Formula  Symmetry  Theory  Magnetic moment per atom [μ_B/atom]
KAl$_{5}$O$_{2}$N$_{4}$  I-4m2  r2SCAN+rVV10  0.00
PbCu$_{16}$Be$_{7}$Ge$_{7}$SiSe$_{32}$  P-42m  GGA-PBEsol  0.00
Ba$_{2}$BiInO$_{6}$  Fm-3m  r²SCAN  0.00
MgTa4C5  I4/m  r²SCAN  0.00